First-principles data

1. CrTl3Sb3S8 (R-3m, #166): r²SCAN+rVV10 magnetization M 0.13 μB/atom
2. WV4S8 (P63/mmc, #194): DFT (r2SCAN) magnetization M 0.15 μB/atom